Calculated properties

bcc Fe was studied in LDA, where its density of states within about 0.2 eV of the Fermi energy equals 1.026 states/eV per atom, its avg. Fermi velocity v$_{F}$ equals 4.121 10⁵ m/s, its electron spin polarization in an energy window around E$_{F}$ equals 37.14 % and its maximum local spin moment equals 2.024 μB. In the lab, Fe (Im-3m) shows an ordered moment of 2.175 μB (α, for Fe, 300 K, spin moment).
EuMg (No. 221) (ε = -3% along [001], all other strain components zero) was studied in r2SCAN (remark: doubtful), where its density of states within about 0.2 eV of the Fermi energy equals 1.496 states/eV per atom and its electron spin polarization in an energy window around E$_{F}$ equals 52.12 %.
NbTaCN (No. 160) was studied in LDA, where its density of states within about 0.2 eV of the Fermi energy equals 0.294 states/eV per atom and its avg. Fermi velocity v$_{F}$ equals 7.734 10⁵ m/s.
Within PBE+D3(BJ), Zr$_{2}$S$_{2}$SeTe (No. 156) is found to have a density of states within about 0.2 eV of the Fermi energy of 0.193 states/eV per atom.
Within LDA, NiPtCoMn (No. 47) is found to have a density of states within about 0.2 eV of the Fermi energy of 1.205 states/eV per atom, an avg. Fermi velocity v$_{F}$ of 2.564 10⁵ m/s, an electron spin polarization in an energy window around E$_{F}$ of 36.22 % and a maximum local spin moment of 2.634 μB.
Au$_{3}$Ag$_{3}$Sb$_{2}$ (No. 160) was studied in PBE+D3(BJ), where its density of states within about 0.2 eV of the Fermi energy equals 0.408 states/eV per atom.
AuCs$_{2}$PBr$_{6}$ (No. 123) was studied in r2SCAN+D3(BJ) (remark: doubtful: the k-mesh, or the interpolation on it, may be too coarse), where its density of states within about 0.2 eV of the Fermi energy equals 0.130 states/eV per atom.
Hg$_{2}$BaPAs (No. 99) (with the lattice vectors of BaSn$_{2}$PAs) was studied in r2SCAN (remark: doubtful), where its density of states within about 0.2 eV of the Fermi energy equals 0.584 states/eV per atom.